Simulation summary

Calculations on the (110) surface of Zr2NbRh (space group P4/mmm) (9.3 Å film) with HSE yield a workfunction of 4.1 eV.
Calculations on the (110) surface of Rh4Al (space group I4/m) (12.6 Å film) with r²SCAN yield a workfunction of 4.7 eV.
With MS1, we obtain for a 2D sheet of Ge2Sb4STe7 (space group Pm) (2 layers) (remark: doubtful) a workfunction of 5.5 eV.
Calculations on LaPdAg2In4 (10-10) (space group R-3m) (6.7 Å film) with vdW-DF3-opt1 yield a workfunction of 4.1 eV.
With DFT-LDA, we obtain for SrNiCuSi (11-20) (space group R3m) (6.1 Å film) a workfunction of 3.0 eV.
With HSEsol, we obtain for a sheet of PtSnNb2S8 (space group Pm) (2 layers) a workfunction of 6.1 eV.
With N12, we obtain for Y2ZnAl (110) (space group P4/mmm) (7.5 Å film) a workfunction of 3.4 eV.
With GGA-PBEsol, we obtain for the (110) surface of MnAuAg (space group I4mm) (11.7 Å film) a workfunction of 4.7 eV.
Calculations on a slab cut parallel to the (110) plane of Ta5W4Ru (about 9 Å thick, with Co for the outermost Ru) with HSE yield a workfunction of 4.9 eV.
Calculations on the (010) surface of Au3CuGa2 (space group Pmmn) (10.7 Å film) with AM05 yield a workfunction of 4.3 eV.
With HSE, we obtain for Mn2Zr2CGe2 (100) (space group I4/mmm) (5.7 Å film) a workfunction of 3.9 eV.
Calculations on the (110) surface of ScPd2Pb (space group Fm-3m) (7.0 Å film) with DFT-LDA yield a workfunction of 4.4 eV.
With v2-sregTM, we obtain for the (100) surface of BaGa (space group I4/mmm) (7.3 Å film) a workfunction of 3.0 eV.
Calculations on MnAu2Zn (110) (space group Fm-3m) (8.9 Å film) with r²SCAN+rVV10 yield a workfunction of 4.6 eV.
With optB88-vdW, we obtain for the (10-10) surface of RhAl2 (space group P-62m) (6.1 Å film) a workfunction of 4.8 eV.
With MS-B86bl, we obtain for the (11-20) surface of SrAuAs (space group P-6m2) (6.6 Å film) a workfunction of 3.4 eV.
With r²SCAN, we obtain for Ti2V2C3 (001) (space group C2/m) (4.9 Å film) (remark: doubtful: a missing or small moment may come from starting with too little spin, or none) a workfunction of 3.7 eV.
With optPBE-vdW, we obtain for AgCuAl (010) (space group P21/m) (4.4 Å film) a workfunction of 4.8 eV.
Calculations on Hf2FeCu (110) (space group Fm-3m) (4.5 Å film) with HSE yield a workfunction of 4.0 eV.
Calculations on a (110) film of Sr3CaZn2 (about 8 Å thick, with Cd for the outermost Ca) with r²SCAN yield a workfunction of 2.6 eV.
With r²SCAN, we obtain for the (311) surface of Pt3Al (space group Pm-3m) (3.5 Å film) (remark: doubtful: the cells may differ in a second way, such as a distortion that only some of them made, so their differences needn't come from the stated change) a workfunction of 5.1 eV.
Calculations on the (110) surface of Y2Ni3 (space group Cmce) (6.6 Å film) with DFT-LDA yield a workfunction of 3.6 eV.
With HSE, we obtain for TaRh2 (001) (space group I41/amd) (17.9 Å film) a workfunction of 4.8 eV.
With HSE, we obtain for Ca6AuSb2 (10-10) (space group P-62m) (21.3 Å film) (remark: doubtful) a workfunction of 2.7 eV.